DFT results

Calculations on Ti(HBr)(NH2)Br on N/Ti-terminated TiN(100) with rev-vdW-DF2 (remark: some starts fell apart, so it may be short-lived) yield a d_Ti–N of the adsorbed species of 2.03 angstrom and a d_N–H of the adsorbed species of 1.02 angstrom.